* Na3B20 (sodium boride) (Cmmm, orthorhombic), at the r2SCAN equilibrium geometry, lattice constants ordered c < a < b: DFT-HSE06 Fermi velocity averaged over the Fermi surface 7.53 ×10⁵ m/s